{"compound": "amorphous Si₃N₄ slab bearing 4.3 NH₂ and 4.3 NH per square nanometer of surface", "system": "etch step (*N)3SiF + HCl(g) → (*N)2SiClF + *NH (HCl breaking the Si-N back bond), fourfold-coordinated Si, initially 1.61 Å from F and 1.74/1.74/1.75 Å from its N neighbors, 1.74 Å bond dissociates, 1.16 nm² simulation cell", "method": "r2SCAN+rVV10", "remark": "not checked against measurements; its edge-sharing tetrahedra may be unusually reactive; one patch of a glass that a learned potential made; one site of one small amorphous model; the surface is metastable, as it has a lower form", "reaction energy (from the separated reactants to the product) [eV]": -0.51}
{"compound": "Ru(0001)-(2×2) with 0.25 ML of O in hcp sites", "system": "C atom (bonded to H and 2 C, and to Ru of the surface; C-C 1.45 to 1.53 Å, C-surface Ru 2.18 Å; one of 2 alike) of intact adsorbed CpH, coverage = 0.99/nm2", "method": "r2SCAN on r2SCAN+rVV10 geometries", "remark": "a bond of the surface opens", "Bader charge of C (ground state) [e]": -0.11, "Bader charge of C (with the core hole, counting its charge) [e]": -1.11, "adsorbate's gain of Bader electrons with the core hole (which overstates the charge transfer)": 0.79, "range of the initial-state C 1s shifts over the like atoms (highest less lowest) [eV]": 0.06}
{"compound": "HfZrO₄", "space_group": "Pc, monoclinic", "system": "complex formed by a zirconium monovacancy and a tantalum-for-hafnium substitution, polar orthorhombic phase, Hf and Zr in alternate (001) planes, charge -3, atom: Ta with 7 O at 1.83 to 2.24 Å, part of the defect", "method": "r2SCAN ΔSCF", "remark": "such values missed their lab check, which had only other elements; the frozen core may make Ta's shifts 10 to 20% too large", "core-level Ta 4f binding-energy shift (relative to Ta on Hf's site at charge +1) [eV]": -0.85, "initial-state part of the Ta 4f shift (relative to Ta on Hf's site at charge +1) [eV]": -0.89, "final-state (screening) part of the Ta 4f shift (relative to Ta on Hf's site at charge +1) [eV]": 0.04}
{"compound": "Hf(NH₃)F₄* fragmentation step giving HfF₄* + NH₃* on a HfN(100) slab with an Hf/N mixed termination", "method": "harmonic transition-state theory on RPBE//rev-vdW-DF2", "log10 of the forward rate constant in s⁻¹ (200 °C)": 4.1, "log10 of the forward rate constant in s⁻¹ (300 °C)": 5.7, "log10 of the forward rate constant in s⁻¹ (400 °C)": 6.8, "log10 of the backward rate constant in s⁻¹ (300 °C, per site at unit coverages)": 6.6}
{"compound": "gas-phase dissociation PMe2(OiPr) → PMe2 + OiPr", "method": "PBE0-D3(BJ)//ωB97X-D3(BJ)", "remark": "not checked against measurements", "bond dissociation energy at 0 K [eV]": 3.46}
{"compound": "a-Ga-Zn-O (cation ratio Ga:Zn = 1:1)", "system": "Ga atom (bonded to 4 O; 2.82 Å from the defect) at interstitial H (charge -1; as H on metal; nearest metals Ga at 1.6 Å, Ga at 2.5 Å, Zn at 2.7 Å, Ga at 2.8 Å and Zn at 3.0 Å)", "method": "r2SCAN meta-GGA", "remark": "not checked against measurements; a learned potential made the glass; usually not the lowest form at this charge; includes a lasting rearrangement of the glass; without the cell's charged background, about 0.2 eV higher per unit of positive charge; with the core hole its sign may differ", "initial-state Ga 1s binding-energy shift (relative to its element's mean in the defect-free film) [eV]": 0.25, "initial-state Ga 1s binding-energy shift (relative to the same atom without the defect) [eV]": -0.16}
{"compound": "Al–acac bond scission in Al(acac)Cl₂* yielding AlCl₂* + acac* on Al-terminated Ni₂Al₃(10-11)", "system": "acac: acetylacetonate", "method": "RPBE//rev-vdW-DF2", "remark": "DFT didn't follow the whole path", "activation barrier from the adsorbed reactant [eV]": 0.99, "energy of the transition state relative to the gas-phase reactant [eV]": -0.03}
{"compound": "the reaction SiOC(CH3)(CHC(CH3)(O))* → acac* + Si* on Co/Si-terminated CoSi2(110)", "system": "acac: acetylacetonate", "method": "r2SCAN+rVV10//rev-vdW-DF2", "remark": "the same calculation in rev-vdW-DF2 missed its lab check", "activation barrier from the adsorbed reactant [eV]": 0.55}
{"compound": "a-Ga-Zn-O (cation ratio Ga:Zn = 2:1)", "system": "Ga atom (bonded to 4 O; to 5 O without the defect; 2.15 Å from the defect) at interstitial H (charge -1; as a hydroxyl; nearest metals Ga at 2.2 Å, Ga at 2.2 Å, Zn at 2.4 Å, Ga at 2.9 Å and Ga at 3.1 Å)", "method": "r2SCAN meta-GGA", "remark": "not checked against measurements; a learned potential made the glass; metals trap two of the electrons; without the cell's charged background, about 0.2 eV higher per unit of positive charge; with the core hole its sign may differ", "initial-state Ga 1s binding-energy shift (relative to its element's mean in the defect-free film) [eV]": 0.25, "initial-state Ga 1s binding-energy shift (relative to the same atom without the defect) [eV]": 0.18}
{"compound": "glassy Sc₂O₃", "system": "one Ne atom, at one cell's bottleneck, in a ring of 5 Sc and 5 O atoms, centred 1.52 Å from the nearest atom of the undisturbed glass, closest contact Ne to Sc 2.18 Å", "method": "r2SCAN+rVV10", "remark": "a learned potential made the glass; bonds of the glass change; one of the path's saddles is unconfirmed, so the barrier may be too low; a lower path may be missing", "length of the hop over the barrier [Å]": 4.9, "largest net move of an atom of the glass in the hop over the barrier [Å]": 0.5, "barrier of that single hop from its shallower side (at coarser settings) [eV]": 1.05, "barrier of that single hop from its deeper side (at coarser settings) [eV]": 1.12}
{"compound": "InP(110) (clean surface)", "system": "Si atom (bonded to 2 N and 2 C) of intact adsorbed SiMe2(NMe2)2, coverage = 0.68/nm2", "method": "PBEsol ΔSCF on r2SCAN+rVV10 geometries", "remark": "its lab check passed, but had no case like this", "core-level Si 2p3/2 binding energy (from the vacuum level of the adsorbate-free surface, calibrated to one measured line) [eV]": 106.17}
{"compound": "hydrolytic splitting of the Ge–Ge bond of the Ge model cluster GeH(OH)₂-GeH₃ in water with the help of H₃PO₄", "system": "direct mechanism with no adduct intermediate, 3 additional explicit waters, etchant concentration 1 mol/L", "method": "ωB97M-V/SMD//B3LYP-D4", "remark": "this method missed its lab check; ωB97M-V's barriers for Ge and SiGe are far above those from measured etch rates", "gas-phase electronic part of the Gibbs energy barrier at 25 °C [kJ/mol]": 90.2, "continuum solvation part of the Gibbs energy barrier at 25 °C [kJ/mol]": 6.6, "zero-point part of the Gibbs energy barrier at 25 °C [kJ/mol]": -0.2, "thermal enthalpy part of the Gibbs energy barrier at 25 °C [kJ/mol]": -2.1, "entropic (-TΔS) part of the Gibbs energy barrier at 25 °C [kJ/mol]": 57.9}
{"compound": "gaseous Ir(EtCp)2", "system": "name: bis(ethylcyclopentadienyl)iridium", "method": "G0W0@ωB97X-D3(BJ)//ωB97X-D3(BJ)", "remark": "not checked against measurements", "binding energy of occupied level 1 (counted from the highest, with levels of like energy grouped) [eV]": 4.4, "binding energy of occupied level 2 (counted from the highest, with levels of like energy grouped) [eV]": 7.4, "binding energy of occupied level 3 (counted from the highest, with levels of like energy grouped) [eV]": 7.7, "binding energy of occupied level 4 (counted from the highest, with levels of like energy grouped) [eV]": 7.9, "binding energy of occupied level 5 (counted from the highest, with levels of like energy grouped) [eV]": 7.9, "binding energy of occupied level 6 (counted from the highest, with levels of like energy grouped) [eV]": 8.0}
{"compound": "Si-O cleavage in Si(CH₂CH₂CF₃)(OH)₂-OSiH₃, a model cluster for a low-k film or a monolayer of silane, by HF(aq) accompanied by H₃O⁺", "system": "extra explicit H2O: 3, etchant: 1 mol/L, preassociated, mechanism: associative", "method": "r2SCAN-D4/SMD//B3LYP-D4", "remark": "this method missed its lab check", "Gibbs energy barrier at 25 °C (largest rise from the reactants or any minimum reached first) [kJ/mol]": 67.7, "log10 of the Eyring rate per bond in s⁻¹ (25 °C, 1 mol/L of preassociated etchant)": 0.9}
{"compound": "bare Mo(110)", "system": "O atom (bonded to W, and to 3 Mo of the surface) of intact adsorbed WOCl4, coverage 0.89 per nm²", "method": "r2SCAN ΔSCF on r2SCAN+rVV10 geometries", "remark": "its lab check passed, but had no case like this; partly dissociated, with a bond stretched by over 18%; at best metastable, as a reacted form is lower", "core-level O 1s binding energy (from the Fermi level, calibrated to one measured line) [eV]": 530.78}
{"compound": "rhombohedral ZnInGaO₄", "space_group": "R3m, rhombohedral", "system": "hafnium-for-zinc substitution, ordered host, defect in charge state +2", "method": "PBEsol (partly with r2SCAN force constants) + T-matrix", "remark": "not checked against measurements; the defect's scattering is probably a little low; a charged defect's resonance can depend on the cell's size; the real, disordered material conducts heat much less well", "lowest resonant phonon-scattering frequency (sharp or broad, from the scattering phase shifts) [THz]": 2.5}
{"compound": "clean Al(111)", "system": "ordered monolayer of the amine C18H39N (R-NH2 → RNH2*, R = octadecyl), Γ = 4.84 molecules nm⁻², 1/cell", "method": "rev-vdW-DF2", "remark": "this kind of calculation missed its lab check; such tilts were far too large", "tilt of the tails from the surface normal [degrees]": 34}
{"compound": "a (001) superlattice of perovskite SrTiO3 and SrZrO3", "system": "3 and 1 cation planes in turn, stress-free, space group Pc, pseudocubic axes a ≤ b", "method": "DFT (PBEsol)", "remark": "not checked against measurements", "lattice constant a [Å]": 3.949, "lattice constant b [Å]": 3.949, "lattice constant c [Å]": 3.940, "volume per formula unit [Å³]": 61.43, "mean bond angle at the anions that join octahedra [degrees]": 166.0, "largest deviation of a cell angle from 90° [degrees]": 0.1}
{"compound": "In-Ga-Zn oxide (amorphous, 2:1:3 metal atomic ratio)", "system": "O atom (bonded to 1 In and 3 Zn; to 2 In and 2 Zn without the defect; 3.09 Å from the defect) at an O vacancy (charge 0; the missing O was bonded to 1 Ga and 3 Zn; nearest metals Ga at 1.6 Å, Zn at 1.7 Å, Zn at 1.9 Å, Zn at 2.4 Å and Zn at 3.4 Å)", "method": "HSE06 on r2SCAN geometries", "remark": "such values missed their lab check; a learned potential made the glass", "quadrupole coupling C_Q of ¹⁷O [MHz]": 2.26}
{"compound": "individual Cl atom on an uncovered InAs(110) substrate", "method": "transition-state theory on r2SCAN+rVV10", "remark": "this method missed its lab check on barriers", "rate per path of hopping in the second easiest direction (25 °C) [s⁻¹]": 0.00042, "rate per path of hopping in the second easiest direction (100 °C) [s⁻¹]": 0.66, "rate per path of hopping in the second easiest direction (250 °C) [s⁻¹]": 2900, "rate per path of hopping in the second easiest direction (400 °C) [s⁻¹]": 300000}
{"compound": "rutile GeO₂", "system": "complex formed by an oxygen monovacancy and a silicon-for-germanium substitution, charge 0, C2v symmetry, local vibrational mode: the highest of 2, mainly a stretch of O-Si", "method": "r2SCAN meta-GGA", "remark": "its lab check passed, but had no case like this", "harmonic wavenumber [cm-1]": 929, "harmonic wavenumber (³⁰Si in place of ²⁸Si at the defect's Si) [cm-1]": 925, "harmonic wavenumber (¹⁸O in place of ¹⁶O at an O 1.67 Å from the defect's Si) [cm-1]": 896}
{"compound": "H₂O₂* → OOH* + H* on Ir(111) with 2.5 Me-amd per nm²", "system": "1.61 nm² cell, Me-amd: N,N'-dimethylacetamidinate", "method": "rev-vdW-DF2", "remark": "not checked against measurements; an adsorbed state may be short-lived", "reaction energy (each species adsorbed separately) [eV]": -0.12}
{"compound": "Pt(CH₃)₂(CO)₂ + SiH₃N(CH₃)₂ → Pt(N(CH₃)₂)(CH₃)(CO)₂ + SiH₃CH₃ (ligand exchange, gas phase)", "method": "transition-state theory with Eckart tunneling on PBE0-D3(BJ)//ωB97X-D3(BJ)", "remark": "not checked against measurements", "log10 of the rate constant in cm³ molecule⁻¹ s⁻¹ (100 °C, high-pressure limit)": -42.8, "log10 of the rate constant in cm³ molecule⁻¹ s⁻¹ (200 °C, high-pressure limit)": -37.4, "log10 of the rate constant in cm³ molecule⁻¹ s⁻¹ (300 °C, high-pressure limit)": -33.8, "log10 of the rate constant in cm³ molecule⁻¹ s⁻¹ (400 °C, high-pressure limit)": -31.3}
{"compound": "V_Si near the interface of SiO₂ on strain-relaxed Si₀.₅Ge₀.₅(001)", "system": "0.8 Å into the Si0.5Ge0.5 from interface 2, at a site bonded to 1 Ge + 2 O + 1 Si", "method": "HSE06 hybrid DFT", "remark": "one site in one model", "net spin moment (charge state 0) [μB]": 0.00, "shortest distance across the vacancy, O-Si (charge state 0) [Å]": 1.69}
{"compound": "cubic C", "space_group": "Fd-3m, cubic", "system": "complex formed by a substitutional oxygen dopant and a substitutional boron dopant, q = -2, S = 1/2, approximately C1 symmetry", "method": "PBEsol on HSE06 geometries", "net spin on all the B atoms [electrons]": 0.00, "net spin on all the C atoms [electrons]": 0.89, "net spin on all the O atoms [electrons]": 0.11}
{"compound": "reaction CpH* → (Cp)* + H* on Mo/Si-terminated tetragonal MoSi2(110)", "method": "rev-vdW-DF2", "remark": "the barrier may be too low, as DFT didn't follow the whole path", "C-H distance in the transition state (breaking bond) [Å]": 1.63, "magnitude of the transition state's imaginary frequency (rigid slab) [cm-1]": 563, "net Bader charge on the adsorbate in the transition state [e]": -0.92, "zero-point correction to the forward barrier [eV]": -0.14}
{"compound": "glassy La₂Si₂O₇", "system": "reaction Si-O + HCl → Si-Cl + H-O of one molecule with one Si-O bond, site selected as typical, Si–O distance 1.66 Å, first shell of 4 O for the attacked Si and 2 Si for the leaving O, Si–O–Si = 118°", "method": "PBE0-D3(BJ) on r2SCAN+rVV10 geometries", "remark": "a learned potential made the glass", "calculated gap of the cell at Γ (before the molecule comes) [eV]": 6.96}
{"compound": "reaction AlH2(Cp)* → AlH(Cp)* + H* on Al-terminated NiAl(100)", "method": "optB88-vdW//rev-vdW-DF2", "remark": "this method puts whole depositions too far uphill; an adsorbate's ring lies on the surface, and has nearly left its metal", "reaction energy (each species adsorbed separately) [eV]": -0.10}
{"compound": "nitrogen-vacancy–hydrogen complex near the interface of SiO₂-capped polar GaN", "system": "depth 1.3 Å in the GaN, Ga-polar (0001) face against SiO₂, interface 1", "method": "TASK", "remark": "one site in one model; the passivant doesn't stay bonded at the defect; includes a wider rearrangement of the stack; its depth differs with its charge; the same calculation in HSE06 missed its lab check", "transition level above valence band of GaN (+4/+2) [eV]": 0.78}
{"compound": "In-Ga-Zn oxide (amorphous, 3:1:2 metal atomic ratio)", "system": "O atom (of those within 4 Å) whose 1s level changes most at an O vacancy holding one H (charge -1; with two electrons trapped on metals)", "method": "HSE06 ΔSCF on r2SCAN geometries", "remark": "not checked against measurements; a learned potential made the glass; most sites may ionize in a larger cell; some sites aren't minima in HSE06; some sites include a lasting rearrangement of the glass; most sites are probably less stable than at charge +1", "scatter (1σ) of the core-level O 1s binding-energy shift (over 22 sites) [eV]": 0.44}
{"compound": "α-Al₂O₃", "system": "complex formed by hydrogen at an interstitial site and a zinc-for-aluminum substitution, total spin moment of 0 μB in the 0 charge state and 1 μB in the -1 charge state, with a metastable structure in the -1 charge state", "method": "r2SCAN meta-GGA", "remark": "one charge is never the lowest (negative U)", "mass-weighted displacement ΔQ between the charge states (0/-1) [amu^½ Å]": 2.71, "largest displacement of an atom between the charge states (0/-1) [Å]": 1.07}
{"compound": "monoclinic (P21/c) HfO2 with Tm on 6.25% of the cation sites and compensating vacancies on 1.56% of the O sites", "system": "stress-free, one quasi-random Hf30Tm2O63 cell", "method": "DFT-LDA", "mean static permittivity (at fixed strain)": 17.2, "lowest principal static permittivity (at fixed strain)": 14.2, "middle principal static permittivity (at fixed strain)": 17.9, "highest principal static permittivity (at fixed strain)": 19.4}